r2SCAN+U+rVV10 run on LiVSiO4 (space group Cmcm) finished: crystal density = 3.69 g cm⁻³, energy above the lowest-energy combination of other phases = 6 meV/atom
DFT (r2SCAN) run on BaLa2S4 (space group I-42d, no. 122), (110) face finished: surface energy = 0.71 J/m^2
r2SCAN+rVV10 run on AgPdO2 (space group P2/m, no. 10) finished: ΔEf = -0.47 eV/atom
DFT (r2SCAN) run on TiGeSb (space group P4/nmm), (001) surface finished: surface energy = 0.89 J/m^2